CaPd2Au (P4/mmm); r2SCAN; ε′(633 nm) 1.5; ε″(633 nm) 20
Ca2Ag4ZnAl3 (P-4m2); r2SCAN; ε′(633 nm) -17; ε″(633 nm) 10
Ta2NbW (P4/mmm); r2SCAN; ε′(633 nm) -2.5; ε″(633 nm) 16
Sc2MgRuC (P4/mmm); r2SCAN; ε′(633 nm) -0.49; ε″(633 nm) 19
HfGa (I41/amd); r2SCAN; ε′(633 nm) -0.07; ε″(633 nm) 15
HfRhSn (P-62m); r2SCAN; ε′(633 nm) 17; ε″(633 nm) 20
Sc2Ti3Si4 (P21/c); r2SCAN; ε′(633 nm) 3.8; ε″(633 nm) 17
face-centered cubic Hf; r2SCAN; ε′(633 nm) -7.3; ε″(633 nm) 14
Ta8Nb2Al (P-1); r2SCAN; ε′(633 nm) -6.9; ε″(633 nm) 18
Sc4MgPt5 (P4/mmm); r2SCAN; ε′(633 nm) -9.6; ε″(633 nm) 9.2
EuRuOsP2 (I-4m2); r2SCAN; ε′(633 nm) 5.0; ε″(633 nm) 13
Ba2Au4Sn3Sb (P-4m2); r2SCAN; ε′(633 nm) -3.5; ε″(633 nm) 14
NbCr4Al (F-43m); r2SCAN; ε′(633 nm) -5.1; ε″(633 nm) 35
CaAg3Al2 (P6/mmm); r2SCAN; ε′(633 nm) -5.5; ε″(633 nm) 13
Sc5Mo2C7 (Cmmm); r2SCAN; ε′(633 nm) 9.6; ε″(633 nm) 14
NiIn2 (Fddd); r2SCAN; ε′(633 nm) 3.1; ε″(633 nm) 17
Mg3Ni4P4 (Immm); r2SCAN; ε′(633 nm) 7.3; ε″(633 nm) 16
Sc3GeSe2 (Immm); r2SCAN; ε′(633 nm) 7.3; ε″(633 nm) 11
Y2Pt6Ge (C2/m); r2SCAN; ε′(633 nm) -0.73; ε″(633 nm) 23
Hf4ZnGeC2 (P-6m2); r2SCAN; ε′(633 nm) 0.79; ε″(633 nm) 20
BaAuGa2Ge (I4mm); r2SCAN; ε′(633 nm) 2.8; ε″(633 nm) 26
DyTiGe (P4/nmm); r2SCAN; ε′(633 nm) 10; ε″(633 nm) 18
Zr4SiN2 (Cmcm); r2SCAN; ε′(633 nm) -0.27; ε″(633 nm) 20
Sr3Pd2Ge4 (C2/m); r2SCAN; ε′(633 nm) 4.0; ε″(633 nm) 11